DFT results

DFT (PBE) gives V5B2Si [I4/mcm] a magnetic moment of 0.0 μB per atom.